r2SCAN+rVV10 predicts that the reaction AsH3(g) → AsH2* + H* (dissociative adsorption; AsH2 goes to the Ga atom and H to the As atom) at two bonded surface atoms (bare Ga and bare As) on clean GaAs(110) surface under +3.0% in-plane strain (1.44 nm² surface cell) has a TS distance between the As and Ga atoms that become bonded of 2.48 Å, a TS distance between the H and As atoms that become bonded of 1.80 Å, a TS bond length of the As–H bond that is cleaved of 1.84 Å and a lower bound on the magnitude of the imaginary frequency at the transition state of 837 cm-1.